Calculated properties

Calculations on tetragonal intermetallic Zr₂Zn₃(100) surface (P4/mbm) (d_slab = 12.9 Å) with DFT-r2SCAN yield a density of states within about 0.2 eV of the Fermi level of 0.515 states/eV per atom.
With DFT-HSE06, we obtain for tetragonal NbSiSb(101) surface (P4/nmm) (d_slab = 13.3 Å) a density of states within about 0.2 eV of the Fermi level of 0.441 states/eV per atom.
Calculations on neutral Heᵢ in orthorhombic zirconium tungsten germanide (ZrWGe) (Pnma) (cell size N_atoms = 24) with DFT-r2SCAN yield a density of states within about 0.4 eV of the Fermi level of 0.396 states/eV per atom.
Calculations on tetragonal intermetallic MgTaNi₂(110) surface (P4/mmm) (d_slab = 4.3 Å) with DFT-HSE06 (remark: doubtful: it includes the strain energy of another functional's geometry) yield a surface energy of 1.66 J/m².
Calculations on neutral v_Mo in tetragonal intermetallic Zr₃MoRh₂ (P4/mmm) (cell size N_atoms = 24) with DFT-PBEsol yield a density of states within about 0.4 eV of the Fermi level of 0.776 states/eV per atom.
Calculations on orthorhombic intermetallic ScTa₂Ru(010) surface (Immm) (d_slab = 6.7 Å) with r2SCAN+SOC yield a work function of 4.47 eV.
Calculations on a (010)-oriented surface of rhombohedral cesium lead arsenide (CsPbAs) (R3m) (d_slab = 15.3 Å) with SG4 yield an ionization potential of 2.72 eV.
With DFT-r2SCAN, we obtain for neutral Cdᵢ in triclinic Cd₃B₂O₆ (P1̄) (44-atom supercell, referenced to the pure elements) a formation energy of 2.73 eV.